{"compound": "4-atom titanium nucleus on the clean TiC(100) surface", "system": "minimum-energy configuration found, non-reacted with the surface", "method": "r2SCAN+rVV10", "remark": "this method missed its lab check; rests on an intact structure that is metastable against reacting with the surface", "binding energy per atom against isolated adatoms (positive if bound) [eV]": 0.35, "energy to detach one atom as an isolated adatom [eV]": 0.54, "energy per atom relative to the bulk metal [eV]": 0.74, "binding energy per atom against free atoms (positive if bound) [eV]": 4.13, "energy to split into adsorbed clusters of 2 and 2 atoms [eV]": 0.93}
{"compound": "RuAl(110) (clean surface)", "system": "surface Al atom (bonded to 6 Ru and 3 Al, and to Ru of the adsorbate; 0.1 Å above the adsorbate-free surface's top heavy atom) beside intact adsorbed Ru(EtCp)2, areal coverage of 1.00 per square nanometer", "method": "r2SCAN ΔSCF on r2SCAN+rVV10 geometries", "remark": "its lab check passed, but had no case like this; partly dissociated, with a bond stretched by over 18%; its calibration, in a metal, may not carry over; at best metastable, as a reacted form is lower", "core-level Al 2p3/2 binding energy (from the Fermi level, calibrated to one measured line) [eV]": 71.88}
{"compound": "splitting of adsorbed (CH3)3CN into adsorbed CH3C(CH2)(CH3)N and one hydrogen adatom on the silicon-terminated (10-11) plane of hexagonal MoSi2", "method": "harmonic transition-state theory on optB88-vdW//rev-vdW-DF2", "remark": "the same calculation in rev-vdW-DF2 missed its lab check on barriers; the surface itself rearranges", "log10 of the forward rate constant in s⁻¹ (200 °C)": -5.4, "log10 of the forward rate constant in s⁻¹ (300 °C)": -2.3, "log10 of the forward rate constant in s⁻¹ (400 °C)": -0.1, "log10 of the backward rate constant in s⁻¹ (300 °C, per site at unit coverages)": -0.4}
{"compound": "transition state of the gas-phase reaction HfCpCl3 + cyclo[CH2SiH2CH2SiH2] → Hf(CH2SiH2CH2SiH2Cl)CpCl2", "system": "singlet path; second reactant: a molecular model of a carbosilane ring of two Si; surface modeled: a low-k organosilicate", "method": "ωB97X-D3(BJ)", "remark": "another of the model's groups binds in the highest saddle, which may lie too low", "magnitude of the imaginary frequency [cm-1]": 192, "Hf-Si distance (additional bond between the two reactants) [Å]": 2.85, "Hf-Si Mayer bond order (additional bond between the two reactants)": 0.24, "Hf-H distance (additional bond between the two reactants) [Å]": 2.21, "Hf-H Mayer bond order (additional bond between the two reactants)": 0.20, "total Hirshfeld charge on the first reactant's atoms [e]": -0.02}
{"compound": "transition state of the gas-phase reaction SiCl3(CH2CH2CH3) + Si(OH)3(Si(OH)3) → Si(OH)3(SiCl2(CH2CH2CH3)) + SiCl(OH)3", "system": "singlet path; second reactant: a molecular model of an oxygen vacancy, which is an Si-Si bond; surface modeled: silica", "method": "ωB97X-D3(BJ)", "remark": "another of the model's groups binds in the highest saddle, which may lie too low", "magnitude of the imaginary frequency [cm-1]": 62, "Si-Si distance (additional bond between the two reactants) [Å]": 2.58, "Si-Si Mayer bond order (additional bond between the two reactants)": 0.48, "Cl-H distance (additional bond between the two reactants) [Å]": 2.11, "Cl-H Mayer bond order (additional bond between the two reactants)": 0.13, "total Hirshfeld charge on the first reactant's atoms [e]": -0.27}
{"compound": "ZrO2:Ti (6.25 cat%) in the monoclinic P21/c phase", "system": "epitaxially strained to the (111) plane of the polar phase at -2% biaxial strain, in its own lowest-energy orientation, single Zr30Ti2O64 SQS", "method": "r2SCAN+rVV10", "remark": "the monoclinic phase is strongly distorted", "volume per cation site [Å³]": 34.55, "mean in-plane stress (positive if tensile) [GPa]": -2.8}
{"compound": "the gas-phase dissociative electron attachment e⁻ + AsH2(NHMe) → AsH(NHMe)⁻ + H", "method": "PBE0-D3(BJ)//ωB97X-D3(BJ)", "remark": "not checked against measurements", "thermochemical threshold energy at 0 K [eV]": 2.00}
{"compound": "polar orthorhombic (Pca21) ZrO2 with Mg on 9.38% of the cation sites and compensating vacancies on 4.69% of the O sites", "system": "stress-free, one quasi-random Zr29Mg3O61 cell, single domain, axis 1 the long one and 3 along the polarization as counted from fluorite", "method": "HSE06 hybrid DFT", "remark": "not checked against measurements; a more distorted form of the stress-free polar phase is lower", "piezoelectric constant d31 [pm/V]": -0.5, "piezoelectric constant d32 [pm/V]": -2.2, "piezoelectric constant d15 [pm/V]": 1.5, "piezoelectric constant d24 [pm/V]": 12.8}
{"compound": "otherwise H-covered Si(001)-2×1", "system": "band of the twist of BH2 bonded to Ge and Si (one mode per cell) at the reacting site after the step BH3(g) → BH2* + H* (at the two atoms of one dimer (bare Si and bare Ge)), 2.4 nm² cell", "method": "r2SCAN+rVV10", "remark": "not checked against measurements; this method's intensities are noisy on Si and Ge, and weak ones by twofold or more; the product may have lower forms", "infrared intensity (per cell, field normal to the surface) [km/mol]": 0.1}
{"compound": "Ir3Si (iridium silicide)", "space_group": "No. 140", "method": "r2SCAN + Boltzmann transport with electron-phonon scattering", "remark": "this method missed its lab check on Hall coefficients for a constant mean free path; may not be converged", "ordinary weak-field Hall coefficient at 295 K (negative if electron-like) (field along a) [×10⁻¹⁰ m³/C]": 0.134, "ordinary weak-field Hall coefficient at 295 K (negative if electron-like) (field along c) [×10⁻¹⁰ m³/C]": -0.662, "ordinary weak-field Hall coefficient at 295 K (negative if electron-like) (averaged over directions) [×10⁻¹⁰ m³/C]": -0.131, "phonon-limited Hall mobility at 295 K (from the means over directions) [cm²/(V s)]": 0.17}
{"compound": "gaseous ZrCl3(NMe2)", "system": "name: trichloro(dimethylamido)zirconium", "method": "PBE0-D3(BJ)//ωB97X-D3(BJ)", "remark": "not checked against measurements; a structure keeps a stray imaginary mode", "adiabatic ionization energy [eV]": 8.41}
{"compound": "1T-iridium ditelluride", "system": "crystal structure from r2SCAN", "method": "LAK", "remark": "without dispersion, so weakly bound layers or chains may lie too far apart", "product ρλ of resistivity and mean free path (constant mean free path, along a) [×10⁻¹⁶ Ω m²]": 11.8, "product ρλ of resistivity and mean free path (constant mean free path, along c) [×10⁻¹⁶ Ω m²]": 24.2, "product ρλ of resistivity and mean free path (constant mean free path, from the conductivity's mean over directions) [×10⁻¹⁶ Ω m²]": 14.2}
{"compound": "α-cristobalite SiO2(101) surface with 4.9 single silanol groups per nm²", "system": "C atom (in C2H6AlO3; bonded to 3 H and Al) of the adsorbed product of the step O-AlMe2* + O3 → O-AlMe(CH2-OOOH)* (earlier: AlMe3 monomer binds at O-H and loses Me as CH4), areal coverage of 0.61 per square nanometer", "method": "PBEsol ΔSCF on r2SCAN+rVV10 geometries", "remark": "not checked against measurements; the product may have lower forms", "core-level C 1s binding-energy shift (relative to C bonded to 3 H and Al in gaseous AlMe3) [eV]": -0.10}
{"compound": "amorphous InGaZnO4 of low density (5.24 g/cm³)", "system": "O vacancy holding one H (charge 0; as H on metal; the missing O was bonded to 1 In, 1 Ga and 1 Zn; nearest metals Zn at 1.9 Å, In at 2.3 Å, Ga at 3.2 Å, In at 3.7 Å and In at 3.8 Å)", "method": "LAK on r2SCAN geometries", "remark": "not checked against measurements; a learned potential made the glass; it may ionize in a larger cell; this form is never the stable one in HSE06", "standard deviation of the whole ESR pattern from In, Ga and H hyperfine splittings [mT]": 319.9, "standard deviation of the whole ESR pattern from In, Ga and H hyperfine splittings (without the nucleus that adds most) [mT]": 90.5, "participation ratio of the spin (as a share of a cell of about 170 atoms)": 0.115}
{"compound": "an extra Al atom in amorphous Y2Si2O7", "system": "charge +3, mean over cells", "method": "HSE06 on r2SCAN geometries", "remark": "not checked against measurements; a learned potential made the glass; a lower path may be missing", "barrier to migrate 10 Å from its lowest site [eV]": 4.52}
{"compound": "4H-silicon carbide", "system": "complex of the carbon vacancy and arsenic on the silicon site, on the hexagonal C and hexagonal Si sites, net moment 0 μB at charge +1 and 1 μB at charge 0", "method": "HISS", "remark": "this method missed its lab check", "transition level above valence band (+1/0) [eV]": 2.35, "transition level below conduction band (+1/0) [eV]": 1.33}